Simulation summary

the gas-phase reaction Ru3(CO)12 → Ru3(CO)11 + CO was studied in a collision-limit estimate on PBE0-D3(BJ) with Lindemann falloff (remark: not checked against measurements), where its common logarithm of an upper bound to k in s⁻¹ at 300 °C, N2 bath gas at 100 Pa equals 3.7. the reaction Ir(EtCp)(cod)* → Ir(cyclo[C(CHCH3)CHCHCHCH])(cod)* + H* on Ir(111) precovered with 0.6 (EtCp) per nm² (1.61 nm² cell, cod: 1,5-cyclooctadiene) was studied in harmonic transition-state theory on rev-vdW-DF2 (remark: this method missed its lab check on clean surfaces' barriers; may be too fast, as any rise to the separated fragments isn't counted), where its lg(k_fwd/s⁻¹) at 200 °C equals 5.4, its lg(k_fwd/s⁻¹) at 300 °C equals 6.7 and its lg(k_fwd/s⁻¹) at 400 °C equals 7.6.